We ran vdW-DF3-opt1 on orthorhombic CuAg4 (110) (#47) (film thickness 9.1 Å) (remark: doubtful) and found that its density of states within about 0.2 eV of the Fermi energy is 0.354 states/eV per atom.
When tetragonal Ta4HfSi3 (101) (#140) (film thickness 11.3 Å) is calculated with WC (remark: doubtful: it includes the strain energy of another functional's geometry), the E_surf is 2.29 J m-2.